First-principles data

Crystal & Space group & System & Theory & Remark & Result \\
\hline
tetragonal Mg$_5$S$_4$Se(100) slab & I4/mmm, #139 & 5.6 Å film & HISS & - & computed band gap 1.2 eV \\
monoclinic KHO(010) slab & P2$_1$/c, #14 & 9.8 Å film & optB88-vdW & doubtful: it includes the strain energy of another functional's geometry & surface energy per unit area 0.6 J/m² \\
hexagonal magnesium platinum gallium germanide (Mg$_3$PtGa$_3$Ge$_2$) & P$\bar{6}$2m, #189 & (10$\bar{1}$0) slab, 5.8 Å film & DFT-HSE06 & - & electron work function 4.2 eV \\
tetragonal yttrium cobalt platinum carbide (Y$_2$CoPtC) & P4/mmm, #123 & Zn atom occupying a Co lattice site, 1 in 6 & DFT-PBEsol & - & substitution energy 1.1 eV \\
monoclinic CaIn$_3$Bi$_2$ intermetallic & C2/c, #15 & - & DFT-r2SCAN & - & mean atomic volume 29 Å³/atom \\
La3NbO7 & C2221 & Sn substituting for Nb, 1 in 4 & DFT-r2SCAN & - & substitution energy 6.2 eV \\
tetragonal FrNa$_2$SbS$_4$ & I$\bar{4}$2m, #121 & - & DFT-PBEsol & - & mean atomic volume 30 Å³/atom \\
orthorhombic molybdenum vanadium rhenium telluride (Mo$_2$VReTe$_8$) & Imm2, #44 & - & rev-vdW-DF2 & - & computed widest DOS gap near the Fermi level E$_F$ 0.444 eV; computed HOMO-LUMO gap 0.444 eV \\
cubic vanadium manganese arsenide (VMn$_2$As) & Fm$\bar{3}$m, #225 & P atom occupying an As lattice site, 1 in 8 & PBEsol+DMFT & - & maximum dynamically screened moment of a d shell in the paramagnetic state 0.101 μ_B; maximum instantaneous local moment of a d shell 1.843 μ_B \\
V4Al3 & I4/mmm & - & DFT-HSE06 & - & computed band gap 0.0 eV \\
monoclinic Rh$_5$Cu intermetallic & C2/m, #12 & (110) slab, 6.8 Å film & DFT-HSE06 & doubtful: it includes the strain energy of another functional's geometry & surface energy per unit area 2.4 J/m² \\
CsPH & P1 & Rb substituting for Cs (10-fold site), 1 in 12 & PET-OMAD-S (machine-learned potential) & - & substitution energy 0.2 eV \\
rhombohedral CaGe$_2$P$_2$ & R$\bar{3}$m, #166 & neutral Ar in an interstitial position, 35-atom cell & r2SCAN+rVV10 & - & largest atomic shift in the host crystal 1.272 Å \\
rhombohedral yttrium scandium gallium nitride (Y$_6$ScGaN$_8$) & R$\bar{3}$m, #166 & C atom occupying a N lattice site (site 2 of 4), 1 in 24 & DFT-PBEsol & doubtful: the moment doesn't fit the electron count, so bands are partly filled on this k-mesh & M$_{tot}$ per cell 0.760 μ_B; largest local magnetic moment (spin contribution) 0.351 μ_B \\
orthorhombic hafnium nickel silicide (HfNiSi$_3$) & Cmmm, #65 & (100) slab, 7.7 Å film & DFT-PBEsol & - & surface energy per unit area 1.6 J/m² \\
tetragonal NbMoNi$_2$Al$_4$ intermetallic & P$\bar{4}$m2, #115 & neutral Mo vacancy, 32-atom cell, from the pure elements & vdW-DF2 & doubtful: it includes the strain energy of another functional's geometry & formation energy E$_f$ -0.1 eV \\